Simulation summary

single Rh adatom at an Co-substituted A-type step of Rh(111), with every second edge atom replaced by Co by transition-state theory on RPBE with PBEsol's prefactor (remark: the same calculation in r2SCAN+rVV10 missed its lab check on barriers; the added element's arrangement is assumed) -> downhill hop rate across the step edge, per path, 25 °C 700 s⁻¹, downhill hop rate across the step edge, per path, 100 °C 55000 s⁻¹, downhill hop rate across the step edge, per path, 250 °C 7.9e+06 s⁻¹, downhill hop rate across the step edge, per path, 400 °C 1.2e+08 s⁻¹
N_O defect in a-In-Ga-Zn-O with a cation ratio of In:Ga:Zn = 1:1:4, at an O site originally bonded to Ga at 1.84 Å, Zn at 1.99 Å, In at 2.18 Å, Zn at 2.25 Å by HSE06 (relaxed in HSE06) (remark: a learned potential made the glass; not checked against measurements, and a related check on crystals missed; one site in one model) -> reaction energy Er for occupying the vacant O site from ½N2 (charge state going from 0 to -1, electron chemical potential at the CBM, negative if downhill) -0.18 eV, reaction energy Er for occupying the vacant O site from ½N2 (charge state going from +2 to -1, electron chemical potential at the CBM, negative if downhill) -0.61 eV
aqueous-phase silicon–oxygen bond scission by F⁻ in silicon oxynitride modeled as the Si(NH2)2(OH)-OSiH3 cluster, 3 further explicit waters, etchant at 1 mol/L, associative path by DLPNO-CCSD(T)/CBS//B3LYP-D4 plus ωB97M-V/SMD solvation (remark: this method missed its lab check; the change with temperature is unreliable) -> log10(k_Eyring/s⁻¹) per bond at 80 °C with 1 mol/L etchant 0.6
α-quartz SiO2 (space group P3221), nearest-neighbor O_i–O_i pair, charge 0, C1 symmetry, local vibrational mode: the only one, mainly a stretch of O-O by PBEsol at r2SCAN's lattice (remark: its lab check passed, but had no case like this) -> harmonic wavenumber 1551 cm-1
As in place of Si at the Σ = 5 (310) symmetric tilt grain boundary (tilt axis [001]) in fluorite NiSi2, substituting on the most open Si site, one solute atom per 0.92 nm² by r2SCAN (remark: not checked against measurements) -> E_seg vs. substitutional solute in bulk NiSi2 (E_seg < 0: segregation favored) -0.65 eV
amorphous InGaZnO4 of low density (4.75 g/cm³), O atom (neighbours Ga at 1.85 Å (which has 4 O), Zn at 1.94 Å (4 O), In at 2.17 Å (5 O), In at 2.31 Å (5 O)), defect-free, quenched sample 4, 1 eV broadening, energy scale calibrated to ZnO's measured peak by LAK with a full core hole on r2SCAN geometries (remark: not checked against measurements; a learned potential made the glass) -> cross section at the 1st of 2 maxima in the O K-edge NEXAFS spectrum 0.97 Mb, O K-edge XAS peak cross-section (peak 2 of 2) 1.16 Mb
wurtzite-type GaN with lanthanum substituted on 8.33% of the cation sites, (0001) film at +2% biaxial strain, one quasi-random Ga44La4N48 cell, uniform polarization reversal through the layered hexagonal structure by HSE06 on r2SCAN+rVV10 geometries (remark: not checked against measurements) -> ferroelectric switching barrier 433.7 meV per formula unit
Cl substituting for one Ru atom at a depth of 4.2 Å in Al/Ru-terminated RuAl(110) by rev-vdW-DF2 (remark: this method missed its lab check on pure metals) -> ΔE for host + HCl(g) → host with Cl replacing one Ru + ½ H2(g) + Ru(s) 3.17 eV